DFT results

r²SCAN gives P substituting for Si at the Σ5 (210)[001] symmetric tilt grain boundary in fluorite NiSi2 (substituting for Si on the boundary plane, one solute atom per 1.30 nm²) (remark: not checked against measurements) a ΔE_seg from a substitutional site in bulk NiSi2 (negative = attractive) of -0.40 eV.